{"formula": "gaseous TaCl4(NiPr2)", "case": "name: tetrachloro(diisopropylamido)tantalum", "xc": "ωB97X-D3(BJ)", "center-to-ligand d_min(Ta–Cl) [angstrom]": 2.287, "center-to-ligand d_max(Ta–Cl) [angstrom]": 2.355, "Ta–N interatomic distance [angstrom]": 1.893, "Cl-Ta-Cl bond angle (min.) [degrees]": 87, "θ_max(Cl–Ta–Cl) [degrees]": 170, "smallest chlorine–tantalum–nitrogen angle [degrees]": 95}